Task: estimate the HSE06 at r2SCAN's lattice result for a silicon substitutional on hafnium next to a titanium substitutional on hafnium in monoclinic HfO$_{2}$ (q = -1, point group C1).
Answer: mean separation of the defect's silicon atom from 3 neighbouring oxygen atoms 1.646 Å